DFT results

compound  system  theory  remark  relative energy vs. surface N [eV]
interstitial N in the subsurface of Si/Ti-terminated Ti$_{5}$Si$_{3}$(0001)  the most weakly bound atom of an adsorbed layer of 10.4 N atoms/nm² (5 per cell), with the others left on the surface, most stable site 2.15 to 4.3 Å deep  BEEF-vdW on rescaled rev-vdW-DF2 geometries  the same calculation in rev-vdW-DF2 missed its lab check on pure metals; metastable, as a structure with one of the layer's atoms under the surface lies lower; reference state: metastable, as a structure with one of the layer's atoms under the surface lies lower  -3.19
N at a subsurface interstitial site of Sc-terminated ScSi(010)  axes c < a < b, 1.7 N atoms/nm², most stable site 2.15 to 4.3 Å deep  RPBE on rescaled rev-vdW-DF2 geometries  the same calculation in rev-vdW-DF2 missed its lab check on pure metals; run without spin, though it may be magnetic; reference state: run without spin, though it may be magnetic  0.00